First-principles data

## ZrRu2Sn (Fm-3m)
DFT-r2SCAN results
bulk modulus B0: 209 GPa